Computed values

Q: What does PBE give for K2TaAsO6 [Fm-3m]?
A: The shear modulus (VRH average) is 129.0 GPa and the Young's modulus (Voigt–Reuss–Hill average) is 310.1 GPa.

Q: What does PBEsol give for a (10-10) film of ZrN (about 8 Å thick, with Ta for the outermost Zr)?
A: The D(E) averaged from about 0.2 eV below to about 0.2 eV above E$_F$ is 0.336 states/eV per atom.